Computed values

With vdW-DF-C09, we obtain for neutral V_{W} (site 2 of 3) in ordered W0.75Mo0.25Te2 (Pmm2) (24-atom cell, μi = μi(pure element)) (remark: doubtful: it includes the strain energy of another functional's geometry) a defect formation energy of 2.36 eV. With GGA-PBE, we obtain for neutral H_{i} in Ir3O8W (Cmmm) (24-atom cell, μi = μi(pure element)) a defect formation energy of 0.21 eV. Calculations on neutral Nb_{i} in MoNbS8W2 (P-6m2) (36-atom cell, μi = μi(pure element)) with PET-OMat-S (machine-learned potential) (remark: doubtful: it includes the strain energy of another functional's geometry) yield a defect formation energy of 1.35 eV. With r²SCAN, we obtain for neutral Ga_{i} in cubic GaP (supercell of 32 atoms, under phosphorus-rich conditions) (remark: doubtful: it includes the strain energy of another functional's geometry) a defect formation energy of 5.22 eV. Calculations on neutral V_{Li} (6-fold site) in Li3N (P6/mmm) (supercell of 32 atoms, under nitrogen-rich conditions) with SevenNet-0+D3(BJ) (machine-learned potential) yield a defect formation energy of 0.51 eV. Calculations on neutral V_{As} (site 2 of 4) in AlAs4In4P (Cm) (30-atom cell, μi = μi(pure element)) with WC (remark: doubtful: it includes the strain energy of another functional's geometry) yield a defect formation energy of 2.57 eV. Calculations on neutral Mg_{Zn} (site 1 of 2) in CdMgS4Zn2 (Pm) (32-atom cell, μi = μi(pure element)) with GGA-PBEsol (remark: doubtful: it includes the strain energy of another functional's geometry) yield a defect formation energy of -1.40 eV. Calculations on neutral V_{Sn} (site 2 of 2) in a sheet of O4PbSn3 (32-atom cell, μi = μi(pure element)) with r2SCAN+rVV10 (remark: doubtful: it includes the strain energy of another functional's geometry) yield a defect formation energy of 3.08 eV.